First-principles data

HSE06 run on BrSeTa (C2/m) finished: calculated band gap = 0.00 eV
HSE06 run on ordered Y₃SbTe₁.₅S₀.₅ (C2/m) finished: calculated band gap = 0.00 eV
HSE06 run on C₁₇H₁₆N₄O₂ (P1̄) finished: calculated band gap = 4.88 eV
HSE06 run on C₁₈H₂₈Br₂ (P1̄) finished: calculated band gap = 5.02 eV
HSE06 run on O₁₂Rb₂RuU₃ (R3̄m) finished: calculated band gap = 1.91 eV
HSE06 run on C₁₀H₈N₂O₃S (P1̄) finished: calculated band gap = 3.76 eV
r²SCAN run on Se₄Zr₅ (I4/m) finished: calculated band gap = 0.00 eV
HSE06 run on LaSb₄Y₃ (Cmmm) finished: calculated band gap = 0.00 eV